Simulation summary

Within GGA-PBE, tetragonal titanium orthosilicate (#119) (remark: doubtful: the cell's symmetry or starting geometry may have kept it from a lower structure) is found to have a cell volume per atom of 21.0 Å³/atom.